Compound	Case	Method	Remark	Binding energy Eb of the hafnium 4f7/2 level with respect to the vacuum level of the surface without adsorbates (calibrated to one measured line) [eV]
OH-terminated amorphous HfO2 (6.7 OH nm⁻²)	surface Hf atom (bonded to 6 O, and to O of the adsorbate; 3.0 Å below the adsorbate-free surface's top heavy atom) beside intact adsorbed H2O, adsorbed at an areal density of 0.84/nm²	r2SCAN ΔSCF on r2SCAN+rVV10 geometries	its lab check passed, but had no case like this; one small patch, and a learned potential made the glass; its calibration, in a metal, may not carry over; less sure for a transition metal in a compound	20.90